Computed values

crystal; space group; case; theory; remark; isotropic part of the ¹⁷O hyperfine tensor [MHz]; uniaxial hyperfine constant b of the oxygen-17 nucleus (A∥ = a + 2b) [MHz]; electric quadrupole interaction constant eQV_zz/h of O-17 [MHz]; local spin population from Voronoi analysis [electrons]
baddeleyite (ZrO₂); -; Au at the Zr position, charge +2, spin 1/2, about C1 symmetry, nucleus: O with 4 Zr at 2.16 to 2.28 Å, 2.54 Å from the atom with the most spin; DD-PBE0 on HSE06 geometries; -; -6.38; -5.41; -0.61; 0.029
α-Al2O3; R-3c; Ga on Al's site next to a vacancy of Al, charge 0, spin 3/2, about C1 symmetry, nucleus: O with 3 Al at 1.85 to 2.06 Å and 1 Ga at 2.05 Å, 2.34 Å from the atom with the most spin; PBEsol on HSE06 geometries; "a state with opposed spins is lower; the ground state is unsure"; -7.57; -8.35; 3.27; 0.154
baddeleyite-type HfO₂; -; pair made of Y at the Hf position and N at the O position, charge -1, spin 1/2, on the O site with 4 Hf at a mean 2.20 Å, about C1 symmetry, nucleus: O with 3 Hf at 2.04 to 2.15 Å, 2.79 Å from the atom with the most spin; PBEsol on HSE06 geometries; this charge is never the stable one; -6.47; -7.51; -0.53; 0.048